Simulation summary

monoclinic HfO2 in P21/c, interstitial B, charge +2, spin 1/2, about C1 symmetry, nucleus: O with 4 Hf at 2.08 to 2.27 Å, 2.43 Å from the atom with the most spin
functional: DFT-HSE06
remark: this charge is never the stable one
¹⁷O A_iso: -35.2 MHz
electron–nuclear dipolar coupling constant T for ¹⁷O (A∥ = A_iso + 2T): -7.45 MHz
¹⁷O quadrupole coupling constant: -1.32 MHz
ηQ: 0.58
spin-up minus spin-down electron count in the atom's Voronoi cell: 0.061 electrons
PAW-sphere s spin population of the atom: 0.004 electrons

α-quartz SiO2 in P3_221, complex formed by N on the O site and Mg on the Si site (NO–MgSi), charge -1, spin 1, about C1 symmetry, nucleus: O with 2 Si at 1.60 to 1.62 Å, 2.69 Å from the atom with the most spin
functional: DD-PBE0 on HSE06 geometries
¹⁷O A_iso: -1.78 MHz
electron–nuclear dipolar coupling constant T for ¹⁷O (A∥ = A_iso + 2T): -2.49 MHz
¹⁷O quadrupole coupling constant: -5.31 MHz
spin-up minus spin-down electron count in the atom's Voronoi cell: 0.028 electrons

alpha-Al2O3, As on the Al site (AsAl), charge -3, spin 1/2, about C1 symmetry, nucleus: O with 3 Al at 1.77 to 1.91 Å and 1 As at 2.01 Å, 2.01 Å from the atom with the most spin
functional: DD-PBE0 on HSE06 geometries
remark: this charge is never the stable one
¹⁷O A_iso: -26.8 MHz
electron–nuclear dipolar coupling constant T for ¹⁷O (A∥ = A_iso + 2T): -7.96 MHz
¹⁷O quadrupole coupling constant: -1.87 MHz
spin-up minus spin-down electron count in the atom's Voronoi cell: 0.054 electrons

monoclinic ZrO2 in P2_1/c, interstitial N atom (N_i), charge -2, spin 1/2, about C1 symmetry, nucleus: O with 4 Zr at 2.09 to 2.87 Å, 2.42 Å from the atom with the most spin
functional: r2SCAN on HSE06 geometries
remark: this charge is never the stable one; in a test radical the isotropic part was over 25% off the all-electron value
¹⁷O A_iso: -2.05 MHz
electron–nuclear dipolar coupling constant T for ¹⁷O (A∥ = A_iso + 2T): -2.97 MHz

wurtzite ZnO in P63mc, Sn on Zn's site next to a vacancy of Zn, charge +1, spin 1/2, about C1 symmetry, nucleus: O with 4 Zn at 1.95 to 1.99 Å, 3.02 Å from the atom with the most spin
functional: DFT-HSE06
¹⁷O A_iso: -4.19 MHz
electron–nuclear dipolar coupling constant T for ¹⁷O (A∥ = A_iso + 2T): -5.91 MHz
¹⁷O quadrupole coupling constant: -0.61 MHz
ηQ: 0.67
spin-up minus spin-down electron count in the atom's Voronoi cell: 0.032 electrons
PAW-sphere s spin population of the atom: 0.001 electrons

HfZrO4 in Pc, Hf monovacancy (VHf), polar orthorhombic phase, Hf and Zr in alternate (001) planes, charge -1, spin 1/2, about C1 symmetry, nucleus: O with 1 O at 1.32 Å, 1 Hf at 2.26 Å and 1 Zr at 2.42 Å, 1.32 Å from the atom with the most spin
functional: DFT-HSE06
remark: the state is in doubt
¹⁷O A_iso: -38.3 MHz
electron–nuclear dipolar coupling constant T for ¹⁷O (A∥ = A_iso + 2T): -59.6 MHz
¹⁷O quadrupole coupling constant: -14.3 MHz
ηQ: 0.72
spin-up minus spin-down electron count in the atom's Voronoi cell: 0.331 electrons
PAW-sphere s spin population of the atom: 0.006 electrons

monoclinic Ga2O3, complex formed by an O monovacancy and Mg on the Ga site (VO–MgGa), charge 0, spin 1/2, on the O site with 3 Ga at a mean 1.91 Å and the Ga site with 6 O at a mean 2.00 Å, about C1 symmetry, nucleus: O with 3 Ga at 1.84 to 1.95 Å, 1.85 Å from the atom with the most spin
functional: DD-PBE0 on HSE06 geometries
remark: this charge is never the stable one
¹⁷O A_iso: -51.2 MHz
electron–nuclear dipolar coupling constant T for ¹⁷O (A∥ = A_iso + 2T): -10.6 MHz
¹⁷O quadrupole coupling constant: 6.69 MHz
spin-up minus spin-down electron count in the atom's Voronoi cell: 0.064 electrons

InGaZnO4 in P2/m, complex formed by a Zn monovacancy and an O monovacancy (VZn–VO), Ga and Zn ordered in rows, charge +1, spin 1/2, on the O site with 2 Ga and 2 Zn at a mean 1.99 Å, about C1 symmetry, nucleus: O with 1 Zn at 2.03 Å and 3 In at 2.13 to 2.17 Å, 2.73 Å from the atom with the most spin
functional: DD-PBE0 on HSE06 geometries
¹⁷O A_iso: -4.39 MHz
electron–nuclear dipolar coupling constant T for ¹⁷O (A∥ = A_iso + 2T): -11.8 MHz
¹⁷O quadrupole coupling constant: -1.18 MHz
spin-up minus spin-down electron count in the atom's Voronoi cell: 0.064 electrons